compound; symmetry; system; functional; remark; ²⁹Si A-tensor principal component of least magnitude [MHz]; ²⁹Si principal hyperfine coupling constant (intermediate in magnitude) [MHz]; silicon-29 hyperfine interaction along the principal axis of strongest coupling [MHz]
beta-Si3N4; P63/m; vacancy of Si, charge -3, spin 1/2, about Cs symmetry, nucleus: Si with 4 N at 1.66 to 1.76 Å, 3.7 Å from the atom with the most spin, mean of 2 alike; hybrid DFT (HSE06); the isotropic part lacks core polarization; -0.18; 3.00; 3.63
diamond cubic Si; Fd-3m; interstitial Y, charge +1, spin 1, about C3v symmetry, nucleus: Si with 4 Si at 2.35 to 2.36 Å, 5.97 Å from the atom with the most spin, mean of 6 alike; hybrid DFT (HSE06); "the ground state is unsure; the isotropic part lacks core polarization"; -5.77; -5.84; -6.67
alpha-quartz SiO₂; P3₂21; vacancy–C defect pair (V(O)–C(Si)), charge +1, spin 1/2, about C1 symmetry, nucleus: Si with 3 O at 1.62 Å, with the most spin; hybrid DFT (HSE06); "this charge is never the stable one; the isotropic part lacks core polarization"; -1032; -1032; -1201
zinc-blende SiGe; F4̄3m; Ge vacancy (V(Ge)), an ordered alloy, charge -2, spin 1, about D2d symmetry, nucleus: Si with 4 Ge at 2.40 to 2.44 Å, 4.24 Å from the atom with the most spin, mean of 4 alike; hybrid DFT (HSE06); "a lower, rearranged state exists; the state is in doubt; the isotropic part lacks core polarization"; -13.7; -14.2; -21.2